First-principles data

CsLuS2 in R-3m, No. 166; DFT-PBEsol; lowest optical phonon at the zone centre (negative if imaginary) 57.08 cm⁻¹; mean electronic relative permittivity 5.418; long-wavelength refractive index (mean over directions) 2.328; birefringence (extraordinary less ordinary index) -0.152